Task: estimate the DD-PBE0 on HSE06 geometries result for a Zr self-interstitial in monoclinic zirconium dioxide in No. 14 (charge +3, spin 1/2, about C1 symmetry, nucleus: Zr with 7 O at 2.03 to 2.38 Å and 1 Zr at 2.57 Å, part of the defect and with the most spin) (remark: not checked against measurements).
Answer: ⁹¹Zr nuclear quadrupole coupling constant (NQCC) -71.9 MHz